According to PET-OMat-S (machine-learned potential), Fe6ZnGe (space group P4/mmm) has a lowest optical phonon frequency at Γ (imaginary shown as negative) of 145.0 1/cm.